Task: estimate the RPBE result for Ir on Al's site in RuAl (Pm-3m) (remark: it's magnetic in only some functionals).
Answer: on-site magnetic moment of the Ir point defect, component along the net moment of the supercell 0.00 Bohr magnetons